Computed values

crystal & case & theory & remark & arsenic-75 quadrupolar coupling constant CQ [MHz] & net spin within the atom's Voronoi cell [electrons] \\
\hline
ZB GaAs & beryllium substituting for gallium adjacent to an arsenic vacancy, charge +1, spin 1/2, about Cs symmetry, nucleus: As with 4 Ga at 2.45 to 2.47 Å, 2.45 Å from the atom with the most spin & r2SCAN on HSE06 geometries & this charge is never the stable one & 20.7 & 0.048 \\